r2SCAN+rVV10 gives C₁₂H₁₈N₂O₂ in C2/c a closest H–O contact distance of 1.02 angstrom, a closest C–H contact distance of 1.08 angstrom, a closest C–O contact distance of 1.35 angstrom and a closest C–N contact distance of 1.47 angstrom.